formula & space group & case & functional & work function Φ [eV] \\
\hline
HfTa3N6 & P21/m & (20-1) surface & r2SCAN & 4.0 \\
tetragonal Tb-Ta-Os compound TbTa$_2$Os$_2$ & I4/mmm & (001)-oriented surface & PBEsol & 3.5 \\
tetragonal Sr-Y-Pd compound SrYPd$_2$ & P4/mmm & (001)-oriented surface & r2SCAN+rVV10 & 2.3 \\
MnFeGa & Pnma & (100) surface & r2SCAN & 4.1 \\
orthorhombic Y-Rh-Zn compound Y$_2$Rh$_2$Zn & Immm & (011)-oriented surface & r2SCAN & 3.4 \\
tetragonal Ti-Rh-Cu compound TiRhCu$_2$ & I4/mmm & (111)-oriented surface & r2SCAN+rVV10 & 4.6 \\
CaPt4Ga2 & P42/mnm & (100) surface & r2SCAN & 3.6 \\
rhombohedral CdSn$_2$As$_2$ (cadmium tin arsenide) & R-3m & (0001)-oriented surface & r2SCAN+rVV10 & 4.5 \\